First-principles data

HISS+SOC gives the (010) surface of TlHfS2F in P21/m (12.7 Å film) an ionisation energy of 6.41 eV.
BEEF-vdW gives a (010) slab of Hg$_2$Zn$_3$S$_4$Se in Cm, #8 (t$_{film}$ = 5.9 Å) an ionisation energy of 6.07 eV.
PBEsol predicts that a (110) slab of Al$_2$GeTe in I$\bar{4}$2d, #122 (t$_{film}$ = 19.0 Å) has an ionisation energy of 4.82 eV.
r2SCAN gives a (11$\bar{2}$0) slab of FrRhF$_6$ in R$\bar{3}$, #148 (t$_{film}$ = 8.0 Å) an ionisation energy of 7.69 eV.
HSE06 predicts that a (001) slab of BiInS$_3$ in Pnma, #62 (t$_{film}$ = 19.5 Å) has an ionisation energy of 6.47 eV.
HSE06 predicts that a (11$\bar{2}$0) slab of LiUO$_3$ in R3c, #161 (t$_{film}$ = 8.1 Å) has an ionisation energy of 5.70 eV.
vdW-DF-cx predicts that a (100) slab of YTaO$_4$ in I4$_1$md, #109 (t$_{film}$ = 10.4 Å) has an ionisation energy of 6.46 eV.
HSE06 gives a (010) slab of Mg$_2$SSe in Pmmn, #59 (t$_{film}$ = 21.3 Å) an ionisation energy of 5.51 eV.
PBE0@PBE gives a (001) slab of B1 AgCl (t$_{film}$ = 13.6 Å) an ionisation energy of 7.01 eV. In the lab, AgCl (Fm-3m) shows an ionisation energy of 6 eV (photoemission threshold).
r2SCAN predicts that a 2D sheet of Hf$_3$Ti$_2$S$_{10}$ in C2/m, #12 (1L) has an ionisation energy of 6.46 eV.
LDA gives a (100) slab of Ca$_2$AsH in P4/nmm, #129 (t$_{film}$ = 8.7 Å) an ionisation energy of 3.21 eV.
optB86b-vdW gives a sheet of Mo2S2SeTe in C2/m (2 layers) an ionisation energy of 5.72 eV.
r2SCAN predicts that a (001) slab of TiSiO$_4$ in P$\bar{4}$2$_1$m, #113 (t$_{film}$ = 17.1 Å) has an ionisation energy of 5.12 eV.
rMS-RPBEl gives a (11$\bar{2}$0) slab of CsNaPH in P3m1, #156 (t$_{film}$ = 5.1 Å) an ionisation energy of 1.73 eV.
r2SCAN predicts that a (010) slab of LaCuO$_3$ in Ama2, #40 (t$_{film}$ = 19.0 Å) has an ionisation energy of 4.87 eV.
HSE03 gives a (010) slab of SrCa$_2$Te$_3$ in Immm, #71 (t$_{film}$ = 16.1 Å) an ionisation energy of 4.92 eV.